Simulation summary

Formula & Case & Theory & Result \\
\hline
wurtzite CoO(0001) with 5.7 bridging OH per nm² (a model of cobalt's native oxide) & HfCl4 adsorbed on a full inhibitor layer of aniline (bound by aniline + OH* → C6H6N* + H2O; 3.6 per nm²), 1.40 nm² cell & r²SCAN+rVV10 & shortest chlorine–cobalt distance, from the molecule to the surface 2.27 Å; shortest hafnium–oxygen distance, from the molecule to the surface 2.10 Å; precursor Hf height above the top non-hydrogen atom of the undisturbed layer -2.2 Å; adsorbate net charge from Bader analysis -0.13 e \\
bare Co(0001) slab & MoCl5 adsorbed on a full inhibitor layer of aniline (bound by aniline → C6H6N* + ½ H2; 2.0 per nm²), less one molecule per cell,, A = 1.47 nm² per cell & r²SCAN+rVV10 & shortest chlorine–cobalt distance, from the molecule to the surface 2.32 Å; shortest molybdenum–cobalt distance, from the molecule to the surface 2.62 Å; precursor Mo height above the top non-hydrogen atom of the undisturbed layer 0.0 Å; adsorbate net charge from Bader analysis -1.60 e \\